Computed values

vdW-DF-cx run on strontium yttrium fluoride SrY2F8 (C2/m) finished: heat of formation = -4.33 eV/atom